crystal & symmetry & system & functional & remark & result \\
\hline
monoclinic Pb6S5(110) slab & C2/m & 5.9 Å film & N12 & doubtful: it includes the strain energy of another functional's geometry & surface energy per unit area 0.21 J/m² \\
Cu2InAlS4 & I-42m & (100) surface, 5.4 Å film & r²SCAN & - & mean nearest-neighbor separation 2.261 angstrom; separation of the film's two opposite outermost atomic planes 5.044 angstrom; smallest interatomic separation 2.166 angstrom \\
tetragonal Ti3Mo2Zn(101) slab & P4/mmm & 6.0 Å film & HSE & - & calculated band gap 0.00 eV \\
tetragonal PtPd3Ni4(100) slab & I4/mmm & 9.4 Å film & r²SCAN & - & electronic density of states near the Fermi level (within about 0.2 eV) 0.994 states/eV per atom; spin polarization ratio near the Fermi energy -69.80 %; largest on-site spin moment 1.117 μB \\
CaLaPd5As2 & P4/mmm & neutral As interstitial, 36-atom cell, from the pure elements & r2SCAN+D3(BJ) & - & formation energy E_f 1.96 eV \\
CaPtAl4 & Cmcm & (110) surface, 8.1 Å film & HISS & - & electronic density of states near the Fermi level (within about 0.2 eV) 0.350 states/eV per atom \\
hexagonal Ni2PTe2 & P63/mmc & nanosheet, 1 layer & HSE06+D3(BJ) & doubtful: it includes the strain energy of another functional's geometry & formation energy per atom -0.21 eV atom⁻¹ \\
FeAsO4 & C2 & neutral Fe vacancy, 24-atom cell, from the pure elements & GGA-PBEsol & doubtful & formation energy E_f 6.94 eV \\
rhombohedral Sc4Ru2ZnGa(11-20) slab & R-3m & 4.6 Å film & r²SCAN & - & surface energy per unit area 1.43 J/m² \\
rhombohedral Al7P3As4 & R3m & neutral Al antisite on the As site (Al(As)) (site 2 of 4), 56-atom cell & r2SCAN+rVV10 & doubtful & total spin magnetic moment of the cell 0.222 μB; largest on-site spin moment 0.038 μB \\
Ba2Pt5Au5 & Pmmm & - & rev-vdW-DF2 & - & formation energy per atom -0.49 eV atom⁻¹ \\
trigonal Zr2N2Te & P-3m1 & neutral Te vacancy defect (Vac(Te)), 30-atom cell & DFT-LDA & - & electronic density of states near the Fermi level (within about 0.4 eV) 0.211 states/eV per atom \\